DFT results

HfTi2VSi4 (Pmm2), at 2 GPa / DFT (PBEsol) / density of electronic states g(E) within roughly 0.2 eV on either side of the Fermi level: 0.548 states/eV per atom
PtAl3 (Cmmm) / DFT (PBEsol) / density of electronic states g(E) within roughly 0.2 eV on either side of the Fermi level: 0.322 states/eV per atom
ordered Hf0.25Zr0.5Ti0.25Si (Pm), +3% biaxial strain in the (001) plane / DFT (PBE) / density of electronic states g(E) within roughly 0.2 eV on either side of the Fermi level: 0.291 states/eV per atom / elastic strain energy: 23.63 meV per atom / ⟨σ∥⟩ (tension positive): 7.253 GPa
TiTaCSi (R3m) / DFT (PBEsol) / density of electronic states g(E) within roughly 0.2 eV on either side of the Fermi level: 0.588 states/eV per atom / average Fermi velocity: 4.352 10⁵ m/s
NbMo (Pm-3m) / r2SCAN+SOC / density of electronic states g(E) within roughly 0.2 eV on either side of the Fermi level: 0.548 states/eV per atom / average Fermi velocity: 8.727 10⁵ m/s / relative energy E_rel (reference: R-3m structure): -405.0 meV per atom
Pb2ZrTaO6 (P4/mmm) / r2SCAN meta-GGA / density of electronic states g(E) within roughly 0.2 eV on either side of the Fermi level: 0.320 states/eV per atom
ordered PtS0.5Se0.5Te (Pm), -2% biaxial strain in the (001) plane / optB88-vdW / density of electronic states g(E) within roughly 0.2 eV on either side of the Fermi level: 0.295 states/eV per atom / elastic strain energy: 5.896 meV per atom / ⟨σ∥⟩ (tension positive): -2.124 GPa
Zr6Al2CO (C2/m), +2.4% biaxial strain in the (001) plane / DFT (PBEsol) / density of electronic states g(E) within roughly 0.2 eV on either side of the Fermi level: 0.647 states/eV per atom / elastic strain energy: 15.34 meV per atom / ⟨σ∥⟩ (tension positive): 5.760 GPa